Q: What does transition-state theory on ωB97M-V//r2SCAN+rVV10 give for the reaction Si-H* + HfCp2Me2 → Si-Me* + HfH(C5H5)2Me (HfCp2Me2 = bis(cyclopentadienyl)dimethylhafnium) on H/Si(100)-(2×1) at one H per dimer atom (1.18 nm² cell, gas at 10 Pa) (remark: r2SCAN+rVV10 missed its lab check on sticking probabilities; with estimated vibrations)?
A: The decadic logarithm of the rate coefficient in s⁻¹ for reaction out of the adsorbed state at 250 °C is -1.1.

Task: estimate the transition-state theory on rev-vdW-DF2//r2SCAN+rVV10 result for the reaction Hf(NMe2)4 → Hf(NMe2)3* + NMe2* (Hf(NMe2)4 = tetrakis(dimethylamido)hafnium) at a full inhibitor layer of pyrrole (bound by pyrrole → C4H4N* + ½ H2; 4.7 per nm²) on clean (110) facet of W (1.48 nm² cell, gas at 10 Pa) (remark: not checked against measurements; from a constrained structure, not a true saddle; with estimated vibrations).
Answer: decadic logarithm of the rate coefficient in s⁻¹ for reaction out of the adsorbed state at 250 °C -38.6

Q: What does transition-state theory on optB88-vdW//r2SCAN+rVV10 give for the reaction MoCl5 → MoCl4* + Cl* at a full inhibitor layer of 3-hexyne (bound by hexyne + H* → C6H11*; 2.7 per nm²), less one molecule per cell, on amorphous TiO₂ with 4.1 OH per 100 Å² of surface (1.46 nm² cell, gas at 10 Pa) (remark: not checked against measurements; an unconfirmed saddle; one patch of a glass that a learned potential made; with estimated vibrations)?
A: The decadic logarithm of the rate coefficient in s⁻¹ for reaction out of the adsorbed state at 400 °C is 9.0.

Task: estimate the transition-state theory on optB88-vdW//r2SCAN+rVV10 result for the reaction Ru(EtCp)(NC4H4) → Ru(EtCp)* + NC4H4* (Ru(EtCp)(NC4H4) = (ethylcyclopentadienyl)(pyrrolyl)ruthenium) at a full inhibitor layer of butanethiol (bound by BuSH → C4H9S* + ½ H2; 5.7 per nm²), less one molecule per cell, on clean (0001) facet of Ru (1.57 nm² cell, gas at 10 Pa) (remark: not checked against measurements; an unconfirmed saddle; the inhibitors move aside, over an unknown barrier; the top may be a constrained point on the way into the layer; with estimated vibrations).
Answer: decadic logarithm of the rate coefficient in s⁻¹ for reaction out of the adsorbed state at 250 °C -12.0

Task: estimate the transition-state theory on optB88-vdW//r2SCAN+rVV10 result for the reaction Hf(NMe2)4 → Hf(NMe2)3* + NMe2* (Hf(NMe2)4 = tetrakis(dimethylamido)hafnium) at a full inhibitor layer of aniline (bound by aniline → C6H6N* + ½ H2; 4.3 per nm²) on bare NiAl(110) surface (0.92 nm² cell, gas at 10 Pa) (remark: not checked against measurements; from a constrained structure, not a true saddle; its electronic state is in doubt; the inhibitors move aside, over an unknown barrier; with estimated vibrations).
Answer: decadic logarithm of the rate coefficient in s⁻¹ for reaction out of the adsorbed state at 250 °C -38.5

Q: What does transition-state theory on rev-vdW-DF2//r2SCAN+rVV10 give for the reaction RuO4 → RuO4* (between the inhibitors) at a full inhibitor layer of benzotriazole (bound by benzotriazole → C6H4N3* + ½ H2; 5.0 per nm²), less one molecule per cell, on bare TiN(100) surface (1.78 nm² cell, gas at 10 Pa) (remark: not checked against measurements; from a constrained structure, not a true saddle; the adsorbed precursor is ionized, so this holds only at about one per cell; the top may be a constrained point on the way into the layer; with estimated vibrations)?
A: The decadic logarithm of the rate coefficient in s⁻¹ for reaction out of the adsorbed state at 250 °C is 1.8.

Q: What does transition-state theory on optB88-vdW//r2SCAN+rVV10 give for the reaction [CH3S]* + HfCp(NMe2)3 → NMe2* + [CH3S]Hf(C5H5)(NMe2)2 (HfCp(NMe2)3 = (cyclopentadienyl)tris(dimethylamido)hafnium) at a full inhibitor layer of methanethiol (bound by MeSH → CH3S* + ½ H2; 6.1 per nm²), less one molecule per cell, on bare Cu(111) (1.48 nm² cell, gas at 10 Pa) (remark: not checked against measurements; with estimated vibrations)?
A: The decadic logarithm of the rate coefficient in s⁻¹ for reaction out of the adsorbed state at 250 °C is -2.8.

Q: What does transition-state theory on rev-vdW-DF2//r2SCAN+rVV10 give for the reaction [C2H3O2]* + MoCl5 → Cl* + [C2H3O2]MoCl4* at a full inhibitor layer of acetic acid (bound by AcOH → C2H3O2* + ½ H2; 6.8 per nm²), less one molecule per cell, on clean (0001) facet of Co (1.47 nm² cell, gas at 10 Pa) (remark: not checked against measurements; from a constrained structure, not a true saddle; the adsorbed precursor is ionized, so this holds only at about one per cell; the rate leaves out the wait in a deeper state, so may be far too fast; the top may be a constrained point on the way into the layer; with estimated vibrations)?
A: The decadic logarithm of the rate coefficient in s⁻¹ for reaction out of the adsorbed state at 400 °C is 10.2.

Task: estimate the transition-state theory on rev-vdW-DF2//r2SCAN+rVV10 result for the reaction [C11H19O2]* + Ru(tmm)(CO)3 → [C11H19O2]Ru(tmm)(CO)2* + CO (Ru(tmm)(CO)3 = tricarbonyl(trimethylenemethane)ruthenium) at a full inhibitor layer of 2,2,6,6-tetramethyl-3,5-heptanedione (enol) (bound by Hthd + NH2* → C11H19O2* + NH3; 1.7 per nm²), less one molecule per cell, on non-crystalline Si₃N₄ with 4.3 surface NH₂ and 4.3 surface NH per square nanometer (1.16 nm² cell, gas at 10 Pa) (remark: not checked against measurements; an unconfirmed saddle; its edge-sharing tetrahedra may be unusually reactive; one patch of a glass that a learned potential made; the reference layer relaxed to a lower form; the slab has a lower form; with estimated vibrations).
Answer: decadic logarithm of the rate coefficient in s⁻¹ for reaction out of the adsorbed state at 250 °C -7.5

Task: estimate the transition-state theory on rev-vdW-DF2//r2SCAN+rVV10 result for the reaction O-H* + RuCpEt(CO)2 → O-RuEt(CO)2* + CpH (RuCpEt(CO)2 = dicarbonyl(cyclopentadienyl)(ethyl)ruthenium) on amorphous Ta2O5 with 4.7 OH per nm² (1.27 nm² cell, gas at 10 Pa) (remark: this method missed its lab check on sticking probabilities; one patch of a glass that a learned potential made; the slab has a lower form; with estimated vibrations).
Answer: decadic logarithm of the rate coefficient in s⁻¹ for reaction out of the adsorbed state at 250 °C 0.7

Task: estimate the transition-state theory on optB88-vdW//r2SCAN+rVV10 result for the reaction Mo(NMe2)4 → Mo(NMe2)3* + NMe2* (with further changes of bonds; Mo(NMe2)4 = tetrakis(dimethylamido)molybdenum) on wurtzite CoO(0001) with 5.7 bridging OH per nm² (a model of cobalt's native oxide) (1.40 nm² cell, gas at 10 Pa) (remark: r2SCAN+rVV10 missed its lab check on sticking probabilities; an electron probably moves on adsorption; includes a rearrangement of the surface; this method nearly closes the oxide's gap; with estimated vibrations).
Answer: decadic logarithm of the rate coefficient in s⁻¹ for reaction out of the adsorbed state at 250 °C 7.7

Q: What does transition-state theory on rev-vdW-DF2//r2SCAN+rVV10 give for the reaction Hf(NMe2)4 → Hf(NMe2)3* + NMe2* (Hf(NMe2)4 = tetrakis(dimethylamido)hafnium) at a full inhibitor layer of aniline (bound by aniline → aniline*; 1.8 per nm²) on bare Pt(111) (1.67 nm² cell, gas at 10 Pa) (remark: not checked against measurements; an unconfirmed saddle; the inhibitors move aside, over an unknown barrier; with estimated vibrations)?
A: The decadic logarithm of the rate coefficient in s⁻¹ for reaction out of the adsorbed state at 250 °C is -4.4.

Q: What does transition-state theory on HSE06-D3(BJ)//r2SCAN+rVV10 give for the reaction [C2H2N3]H* + MoCl5 → [C2H2N3]MoCl4* + HCl at a full inhibitor layer of 1,2,4-triazole (bound by triazole + OH* → C2H2N3* + H2O; 2.7 per nm²), less one molecule per cell, on amorphous Al2O3 with 7.2 OH per nm² (1.11 nm² cell, gas at 10 Pa) (remark: not checked against measurements; an unconfirmed saddle; one patch of a glass that a learned potential made; the slab has a lower form; with estimated vibrations)?
A: The decadic logarithm of the rate coefficient in s⁻¹ for reaction out of the adsorbed state at 400 °C is -11.6.

Q: What does transition-state theory on ωB97M-V//r2SCAN+rVV10 give for the reaction O-[C5H13O2Si]* + HfCp(NMe2)3 → O-Hf(C5H5)(NMe2)2* + [C5H13O2Si]NMe2 (HfCp(NMe2)3 = (cyclopentadienyl)tris(dimethylamido)hafnium) at a full inhibitor layer of trimethoxy(propyl)silane (bound by Si(nPr)(OMe)3 + H* → SiC5H13O2* + CH4O; 2.8 per nm²), less one molecule per cell, on amorphous SiO₂ with 4.1 OH per 100 Å² of surface (1.45 nm² cell, gas at 10 Pa) (remark: not checked against measurements; an unconfirmed saddle; one patch of a glass that a learned potential made; the slab has a lower form; with estimated vibrations)?
A: The decadic logarithm of the rate coefficient in s⁻¹ for reaction out of the adsorbed state at 250 °C is -12.7.

Q: What does transition-state theory on rev-vdW-DF2//r2SCAN+rVV10 give for the reaction GaMe3 → GaMe2* + Me* (GaMe3 = trimethylgallium) at a full inhibitor layer of (dimethylamino)trimethylsilane (bound by SiMe3(NMe2) → SiC5H14N* + ½ H2; 2.0 per nm²), less one molecule per cell, on clean (110) facet of Mo (1.54 nm² cell, gas at 10 Pa) (remark: not checked against measurements; from a constrained structure, not a true saddle; the true top may be higher; with estimated vibrations)?
A: The decadic logarithm of the rate coefficient in s⁻¹ for reaction out of the adsorbed state at 250 °C is 10.1.

Q: What does transition-state theory on HSE06-D3(BJ)//r2SCAN+rVV10 give for the reaction [C6H6N]* + MoO2Cl2 → Cl* + [C6H6N]MoO2Cl at a full inhibitor layer of aniline (bound by aniline + OH* → C6H6N* + H2O; 4.2 per nm²), less one molecule per cell, on amorphous HfO2 with 6.7 OH per nm² (1.19 nm² cell, gas at 10 Pa) (remark: not checked against measurements; from a constrained structure, not a true saddle; one patch of a glass that a learned potential made; the constraint may raise the top; with estimated vibrations)?
A: The decadic logarithm of the rate coefficient in s⁻¹ for reaction out of the adsorbed state at 400 °C is 3.6.

Task: estimate the transition-state theory on rev-vdW-DF2//r2SCAN+rVV10 result for the reaction HfCp2Cl2 → Hf(C5H5)2Cl* + Cl* (HfCp2Cl2 = dichlorobis(cyclopentadienyl)hafnium) on clean (001) surface of C54-TiSi₂ (1.57 nm² cell, gas at 10 Pa) (remark: this method missed its lab check on sticking probabilities; the adsorbed molecule has a nearly broken bond; the slab has a lower form; with estimated vibrations).
Answer: decadic logarithm of the rate coefficient in s⁻¹ for reaction out of the adsorbed state at 250 °C 7.3

Q: What does transition-state theory on rev-vdW-DF2//r2SCAN+rVV10 give for the reaction Hf(NMe2)4 → Hf(NMe2)3* + NMe2* (Hf(NMe2)4 = tetrakis(dimethylamido)hafnium) on bare WC(0001), ending in W (0.88 nm² cell, gas at 10 Pa) (remark: this method missed its lab check on sticking probabilities; crowded by its periodic images; with estimated vibrations)?
A: The decadic logarithm of the rate coefficient in s⁻¹ for reaction out of the adsorbed state at 250 °C is 4.6.

Q: What does transition-state theory on rev-vdW-DF2//r2SCAN+rVV10 give for the reaction [C4H9S]* + HfCl4 → Cl* + [C4H9S]HfCl3 at a full inhibitor layer of butanethiol (bound by BuSH + OH* → C4H9S* + H2O; 5.6 per nm²), less one molecule per cell, on Cu₂O(100) with a bridging OH density of 5.6 nm⁻², as a model of the native oxide on Cu (1.43 nm² cell, gas at 10 Pa) (remark: not checked against measurements; from a constrained structure, not a true saddle; the true top may be higher; with estimated vibrations)?
A: The decadic logarithm of the rate coefficient in s⁻¹ for reaction out of the adsorbed state at 250 °C is -9.2.

Task: estimate the transition-state theory on rev-vdW-DF2//r2SCAN+rVV10 result for the reaction Hf(NEtMe)4 → Hf(NEtMe)3* + NEtMe* (Hf(NEtMe)4 = tetrakis(ethylmethylamido)hafnium) on W native oxide, modeled as a-WO₃ with 4.1 OH/nm² (1.46 nm² cell, gas at 10 Pa) (remark: this method missed its lab check on sticking probabilities; from a constrained structure, not a true saddle; one patch of a glass that a learned potential made; with estimated vibrations).
Answer: decadic logarithm of the rate coefficient in s⁻¹ for reaction out of the adsorbed state at 250 °C 10.5